{"compound": "NaCaGd2AlTiO8", "space_group": "P-421m", "method": "DFT-r2SCAN", "formation energy [eV atom⁻¹]": -3.34}
{"compound": "Ti5TaO3(11-21) slab", "space_group": "P31m, no. 157", "method": "DFT-r2SCAN", "surface energy per unit area [J m-2]": 1.81}
{"compound": "AgZn7Ta16O48", "space_group": "C2/m, no. 12", "method": "r2SCANh", "mass density [g/cc]": 8.48, "formation energy ΔE_cp relative to the most competing phases [meV atom⁻¹]": 20}
{"compound": "LuSc5WN8(013) slab", "space_group": "Immm, no. 71", "method": "DFT-r2SCAN", "surface energy per unit area [J m-2]": 1.97}
{"compound": "Ba2BeSiO2N2", "space_group": "Cmc21", "system": "(100) surface", "method": "r2SCAN+rVV10", "ionization energy (IE) calculated with a semilocal XC functional [eV]": 3.74, "electron affinity χ from a semilocal functional [eV]": 0.67}
{"compound": "Ni2B", "space_group": "Cmce", "system": "(010) surface, no spin", "method": "DFT-r2SCAN", "vacuum work function [eV]": 5.26}
{"compound": "Ti3O(20-23) slab", "space_group": "P6222, no. 180", "method": "DFT-r2SCAN", "vacuum work function [eV]": 3.05}
{"compound": "LiZn2BO4", "space_group": "Pc, no. 7", "method": "DFT-r2SCAN", "mass density [g/cc]": 4.70, "formation energy ΔE_cp relative to the most competing phases [meV atom⁻¹]": 26, "cohesive energy (E_coh) [eV atom⁻¹]": 4.81}